DFT results

| compound | space group | method | volume [Å³ per atom] |
|---|---|---|---|
| Cs2SeSO5 | P1 | r²SCAN | 24.2 |
| Sc$_{2}$BaSnO$_{6}$ | R3 | r²SCAN | 13.4 |